crystal	symmetry	functional	result
ordered Zr0.5Ti0.5S3	Pm	r2SCAN+rVV10	nearest neighbours (S–S) 2.03 Å; nearest neighbours (Ti–S) 2.49 Å; nearest neighbours (Zr–S) 2.57 Å
NiAl8	I4/mmm	r²SCAN	permittivity at 633 nm (ε1) -29; permittivity at 633 nm (ε2) 28